Within HSE06, the H interstitial at Si3N4/polar Al0.25Ga0.75N interfaces (5.0 Å into the amorphous Si3N4 from interface 1, the metal face, (0001), of Al0.25Ga0.75N against Si3N4, bonded to 1 N at charge +1, bonded to 1 Si at charge -1) (remark: one site in one model; shallow levels aren't counted; its depth differs with its charge) is found to have a stable defect charge at E_F − E_V = 0, with E_V that of Al0.25Ga0.75N of 1 e and a stable charge state for the Fermi level at the Al0.25Ga0.75N conduction band minimum of -1 e.

Within r2SCAN, an O vacancy near the interface of Al2O3 on Al0.25Ga0.75N(0001) (0.8 Å into the amorphous Al2O3 from interface 1, the Ga face, (0001), of Al0.25Ga0.75N against Al2O3, at a site bonded to 2 Al + 1 Ga) (remark: one site in one model; shallow levels aren't counted; a nearby site is lower; a lower state of another sort isn't counted; a lower structure may be missing) is found to have a stable defect charge at E_F − E_V = 0, with E_V that of Al0.25Ga0.75N of 2 e and a stable charge state for the Fermi level at the Al0.25Ga0.75N conduction band minimum of 0.00 e.